Simulation summary

When an O atom (bonded to 2 In and 1 Ga; to 2 In, 1 Ga and 1 Zn without the defect; 3.22 Å from the defect) at an O vacancy holding one H (charge +1; as H on metal; the missing O was bonded to 1 In and 3 Zn; nearest metals Zn at 1.9 Å, Zn at 2.3 Å, In at 2.6 Å, Zn at 2.9 Å and Ga at 3.2 Å) in a-InGaZnO4 (cooling rate 270 K/ps) is calculated with r2SCAN meta-GGA (remark: such values missed their lab check; a learned potential made the glass; includes a lasting rearrangement of the glass), the ¹⁷O QCC (C_Q) is 2.51 MHz and the quadrupole asymmetry parameter η is 0.59.